Calculated properties

r2SCAN run on Na2Zn (space group I4/mcm), on the lattice of Na2Au finished: density of states N(E) averaged over approximately EF ± 0.2 eV = 0.374 states/eV per atom, direction-averaged Drude plasma frequency = 6.213 eV, in-plane Drude plasma frequency = 4.963 eV, c-axis Drude plasma frequency = 8.159 eV, product of resistivity and electron mean free path, averaged over directions = 12.87 10⁻¹⁶ Ω m², resistivity–mean free path product in the basal plane = 17.76 10⁻¹⁶ Ω m²